Computed values

rhenium (Re) (P6<sub>3</sub>/mmc), unsupported Ø 1.25 nm nanowire with [0001] axial orientation, made, 37 atoms/cell, 300 K, I ∥ wire axis by PBEsol + non-self-consistent spin-orbit coupling on rescaled r2SCAN geometries (remark: not checked against measurements) => ballistic conductance 9.91 G₀, ballistic conductance per cross-sectional area 0.634 ×10¹⁵ S/m², ratio to the bulk's ballistic conductance per area 0.637, ratio to the bulk's conductivity (at the same constant relaxation time) 0.294
tantalum(III) nitride (TaN) (Fm-3m), unsupported Ø 0.43 nm nanowire with [100] axial orientation, made, 6-atom Ta<sub>3</sub>N<sub>3</sub> repeat unit, axial transport at 300 K by RPBE on rescaled r2SCAN geometries (remark: not checked against measurements) => ballistic conductance 2.35 G₀, ballistic conductance per cross-sectional area 1.23 ×10¹⁵ S/m², ratio to the bulk's ballistic conductance per area 0.848, ratio to the bulk's conductivity (at the same constant relaxation time) 0.468
palladium monosilicide (PdSi) (Pnma), unsupported Ø 0.43 nm nanowire with [001] axial orientation, made, 6-atom Pd<sub>3</sub>Si<sub>3</sub> repeat unit, axial transport at 300 K by PBEsol on rescaled r2SCAN geometries (remark: not checked against measurements; partly reconstructed from the ideal cut; gapped, so only thermal carriers conduct and the value is very unsure) => ballistic conductance 0.000 G₀, ballistic conductance per cross-sectional area 0.000 ×10¹⁵ S/m², ratio to the bulk's ballistic conductance per area 0.000, ratio to the bulk's conductivity (at the same constant relaxation time) 0.000
Mo<sub>3</sub>Al (Pm-3n), unsupported Ø 0.42 nm nanowire with [111] axial orientation, made, 8-atom Al<sub>2</sub>Mo<sub>6</sub> repeat unit, axial transport at 300 K by r2SCAN (remark: not checked against measurements; partly reconstructed from the ideal cut; magnetic here, unlike the bulk, perhaps spuriously; another spin state competes) => ballistic conductance (Fermi level shifted by -0.2 eV) 0.986 G₀, ballistic conductance (Fermi level shifted by -0.1 eV) 0.632 G₀